Computed values

| Formula | System | Theory | Remark | A<sub>iso</sub>(⁶⁹Ga) [MHz] | ⁶⁹Ga anisotropic hyperfine parameter b (A∥ = a + 2b) [MHz] |
|---|---|---|---|---|---|
| GaN | interstitial fluorine atom adjacent to a substitutional manganese impurity at the gallium site, charge +2, spin 1/2, about Cs symmetry, nucleus: Ga with 4 N at 1.93 to 2.00 Å, 3.21 Å from the atom with the most spin, mean of 2 alike | HSE06 | may be spin-contaminated; the isotropic part lacks core polarization | 36.1 | 1.75 |